Computed values

With RPBE//r2SCAN+rVV10, we obtain for the etch step (*N)2(*NH)SiF + HF(g) + MeOH(g) → (*N)2SiF2···*NH2 + CH3OH(g) (HF adding across the Si-N back bond (to *NH), with MeOH as the proton's relay) on (0001) surface of β-Si$_{3}$N$_{4}$ terminated by NH$_{2}$ (6.0 nm⁻²) and NH (6.0 nm⁻²) (simulation cell of 1.50 nm²) (remark: r2SCAN+rVV10 missed its lab check on barriers; a higher saddle may lie on the way) an activation energy from the adsorbed state of 1.46 eV, a saddle-point energy relative to the separated-reactant asymptote of 0.88 eV, a reverse activation barrier with respect to the adsorbed final state of 0.39 eV and an overall energy barrier (largest increase from any state to a subsequent one, including desorption) of 1.46 eV.